- RhCo₇ (P-6m2): BEEF-vdW (remark: doubtful: it includes the strain energy of another functional's geometry) ΔEf 0.02 eV atom⁻¹
- TiRh₄Al₅ (P4/mmm), (001) in-plane biaxial strain of -2.25%: HSE06 calculated band-gap energy 0.00 eV
- CoNi₃Cu₂ (P-3m1): MVS net spin moment 0.66 μB per atom
- NbW₂CoAl₂ (Pmma): HSE06 calculated band-gap energy 0.00 eV
- Ba3Li3CdAu4 (Cm): PET-MAD-S 1.6 (machine-learned potential) G_VRH 13.66 GPa, Young's modulus (Voigt–Reuss–Hill average) 36.40 GPa, ν_VRH 0.333, longitudinal wave velocity of the polycrystalline aggregate 2.648 km s⁻¹, polycrystalline shear wave velocity 1.325 km s⁻¹, θD from elastic constants 149.6 K
- 2H-TaS2 (P63/mmc), +1% biaxial strain in the (0001) plane, other dimensions held: HSE06+D3(BJ) electronic density of states near the Fermi level (within about 0.2 eV) 0.623 states/eV per atom, energy relative to the unstrained structure 3.402 meV/atom, average in-plane stress (σxx + σyy)/2 (tensile > 0) 2.925 GPa
- CuNi2InSb (P3m1): PBEsol bulk modulus K 131 GPa
- TiFe₂In (P4/mmm): LDA V/N 13.0 Å^3/atom
- Cu₄Zn₂SnGeSe₈ (C2), P = 1.5 GPa: TPSSh calculated band-gap energy 0.78 eV
- SrMn2O8 (P-3m1): PET-OMat-S+D3(BJ) (machine-learned potential) V/N 15.9 Å^3/atom
- W₃TaS₂Se₄Te₂ (P3m1): rev-vdW-DF2 ΔEf -0.55 eV atom⁻¹
- Sc4S3 (R-3m): r2SCAN+rVV10 V/N 19.0 Å^3/atom
- CdZn₅Se₄Te₂ (P31m), (0001) in-plane biaxial strain of +0.8%: r2SCAN electron band mass 0.12 m₀
- SnSeTe (C2/m), ε_biax = +1% in the (100) plane, all other strains zero: PBEsol calculated band-gap energy 0.00 eV
- Ag₆CdGe (P4/mmm): r2SCAN+SOC electronic density of states near the Fermi level (within about 0.2 eV) 0.281 states/eV per atom
- Si₄GeSn₃ (P3m1), ε_biax = +1.6% in the (0001) plane, all other strains zero: r2SCAN calculated band-gap energy 0.00 eV